First-principles data

r2SCAN+rVV10 run on one K atom on freestanding graphene with a single C vacancy surrounded by 3 substitutional N atoms in place of its rim atoms, adatom at its adsorption site, supercell with 71 sheet atoms finished: work function (on the atom's side) = 3.27 eV